DFT results

We ran vdW-DF2 on a (10-11)-oriented surface of Hf-Zn compound Hf6Zn7 [R-3m, no. 166] (13.3 Å thick film) and found that its DOS near E_F (about ±0.2 eV) is 0.933 states/eV per atom. We ran HSE12s on a (10-10)-oriented surface of tantalum manganese germanide (TaMnGe) [P-62m, no. 189] (11.1 Å thick film) and found that its DOS near E_F (about ±0.2 eV) is 0.320 states/eV per atom, its spin polarization near E_F is 3.22 % and its max. atomic spin moment m_s is 4.055 Bohr magnetons. When a (010)-oriented surface of Au-Ag compound AuAg3 [C2/m, no. 12] (4.3 Å thick film) is calculated with r²SCAN+D3(BJ), the DOS near E_F (about ±0.2 eV) is 0.265 states/eV per atom. We ran r2SCAN on a (001)-oriented surface of Nb-V-Au compound Nb2VAu2 [I4/mmm, no. 139] (22.8 Å thick film) and found that its DOS near E_F (about ±0.2 eV) is 0.801 states/eV per atom. We ran PBEsol on a (111) thin film of Yb-Pb compound YbPb3 (thickness ≈ 8 Å) (remark: doubtful) and found that its DOS near E_F (about ±0.2 eV) is 0.888 states/eV per atom. We ran r²SCAN+rVV10 on a (11-20)-oriented surface of Sc-Pt-Ni-Au compound Sc4PtNi2Au [R-3m, no. 166] (4.6 Å thick film) (remark: doubtful) and found that its DOS near E_F (about ±0.2 eV) is 0.930 states/eV per atom. We ran r2SCAN on a (11-20)-oriented surface of hafnium zirconium bismuth phosphide (Hf3ZrBi2P2) [P3m1, no. 156] (7.6 Å thick film) and found that its DOS near E_F (about ±0.2 eV) is 0.559 states/eV per atom. When a (10-10)-oriented surface of magnesium iridium germanide (MgIrGe) [P-62m, no. 189] (5.7 Å thick film) is calculated with PBEsol, the DOS near E_F (about ±0.2 eV) is 0.641 states/eV per atom. We ran HSE06 on the (10-10) surface of Mg3PdGa2Al3 [P-62m] (17.8 Å film) and found that its DOS near E_F (about ±0.2 eV) is 0.301 states/eV per atom. When a (100)-oriented surface of Mn-Fe-Co compound Mn2FeCo [I-4m2, no. 119] (6.9 Å thick film) is calculated with PBEsol (remark: doubtful), the DOS near E_F (about ±0.2 eV) is 1.469 states/eV per atom, the spin polarization near E_F is -13.43 % and the max. atomic spin moment m_s is 3.254 Bohr magnetons. We ran PBEsol on a (11-20)-oriented surface of Pd-Ni compound PdNi3 [R-3m, no. 166] (3.9 Å thick film) and found that its DOS near E_F (about ±0.2 eV) is 1.772 states/eV per atom, its spin polarization near E_F is -76.81 % and its max. atomic spin moment m_s is 0.864 Bohr magnetons. We ran r²SCAN+SOC on the (100) surface of BaMgAg [I4/mmm] (7.1 Å film) and found that its DOS near E_F (about ±0.2 eV) is 0.689 states/eV per atom.